Computed values

r2SCAN+rVV10 gives Cu adatom on Cu(110), 3% biaxial compression (remark: not checked against measurements) a surface exchange barrier of 0.248 eV.